## amorphous InGaZnO4 of low density (5.24 g/cm³), O atom (bonded to 1 In, 1 Ga and 1 Zn at 1.81 to 2.08 Å), defect-free, quenched sample 8
DFT-r2SCAN results
remark: such values missed their lab check; a learned potential made the glass
quadrupole coupling C_Q of ¹⁷O: 5.20 MHz
field-gradient asymmetry η: 0.23

## amorphous indium gallium zinc oxide with an atomic ratio of In:Ga:Zn = 1:1:2, O atom (bonded to 1 Ga and 2 Zn; 2.86 Å from the defect) at an O vacancy holding two H (charge 0; as two H on metals; the missing O was bonded to 2 In and 2 Zn; nearest metals Zn at 1.8 Å, In at 2.2 Å, In at 2.4 Å, Zn at 3.0 Å and Ga at 3.4 Å)
HSE06 on r2SCAN geometries results
remark: such values missed their lab check; a learned potential made the glass
quadrupole coupling C_Q of ¹⁷O: 5.30 MHz

## amorphous In-Zn oxide (In:Zn = 1:1), O atom (bonded to 3 In and 1 Zn; 3.70 Å from the defect) at interstitial H (charge +1; as a hydroxyl; nearest metals In at 2.6 Å, In at 2.6 Å, In at 2.7 Å, In at 2.8 Å and In at 2.8 Å)
LAK on r2SCAN geometries results
remark: such values missed their lab check; a learned potential made the glass; includes a lasting rearrangement of the glass
quadrupole coupling C_Q of ¹⁷O: 1.55 MHz

## indium zinc oxide (amorphous, 2 In per 1 Zn), O atom (bonded to 3 In and 1 Zn; 3.02 Å from the defect) at an O vacancy (charge +2; the missing O was bonded to 3 In and 1 Zn; nearest metals Zn at 1.9 Å, In at 2.1 Å, In at 2.4 Å, In at 2.9 Å and In at 3.3 Å)
LAK on r2SCAN geometries results
remark: such values missed their lab check; a learned potential made the glass; includes a lasting rearrangement of the glass; the sign means little, as η is near 1
quadrupole coupling C_Q of ¹⁷O: 2.62 MHz